Calculated properties

Crystal & Space group & Method & Remark & ΔE$_{mix}$ vs. Cmc21 Ca$_{2}$CdAs$_{2}$ and Cmc21 Ca$_{2}$ZnAs$_{2}$ [meV atom⁻¹] \\
\hline
Ca$_{4}$ZnCdAs$_{4}$ & Cm & HSE06 & doubtful: it includes the strain energy of another functional's geometry & 3.750 \\